KRbTlI<sub>3</sub> in C2/c; optB86b-vdW (remark: doubtful); electron band mass: 0.45 m_0
B31 nickel monosilicide, (001)-plane biaxial strain: +4.5%, cell clamped out of plane; optB86b-vdW; near-Fermi-level density of states (DOS, window half-width ≈ 0.2 eV): 0.278 states/eV per atom; E<sub>strained</sub> − E<sub>unstrained</sub>: 54.33 meV/atom; ⟨σ<sub>∥</sub>⟩ (tension positive): 14.44 GPa
ZrGeO4 in Cmmm, +1.6% biaxial strain in the (010) plane, other dimensions held; r2SCAN; E<sub>strained</sub> − E<sub>unstrained</sub>: 11.07 meV/atom; ⟨σ<sub>∥</sub>⟩ (tension positive): 10.11 GPa
LiLu<sub>2</sub>RuO<sub>6</sub> in P2<sub>1</sub>/c, -1.6% strain applied along the [010] axis; PET-OMat-S (machine-learned potential); E<sub>strained</sub> − E<sub>unstrained</sub>: 1.569 meV/atom; tension-positive uniaxial stress: -2.758 GPa
Ag3SO4F in P-43m, -3% uniaxial strain along [110]; LDA; E<sub>strained</sub> − E<sub>unstrained</sub>: 0.621 meV/atom; tension-positive uniaxial stress: -0.645 GPa
CsTl<sub>2</sub>InCl<sub>6</sub> in R3; PBEsol; volume: 34 Å3/atom
ordered Na<sub>0.5</sub>Li<sub>0.5</sub>AuF<sub>4</sub> in C2/m; r2SCAN; crystal density: 5.642 g/cm^3; mean NN distance: 1.949 angstrom; unit-cell parameter a: 9.276 angstrom; b-axis length: 6.489 angstrom; lattice parameter c: 7.165 angstrom; conventional unit-cell parameter β: 128.2 deg
Co8AgPd in C2/m; r2SCAN; net spin moment: 1.5 μB/atom